Simulation summary

monoclinic CaC2-III; the study of doping limits (r2SCAN+rVV10, against HSE06's band edges); larger of the doping-limit offsets EC − E_lim(n) and E_lim(p) − EV 2.78 eV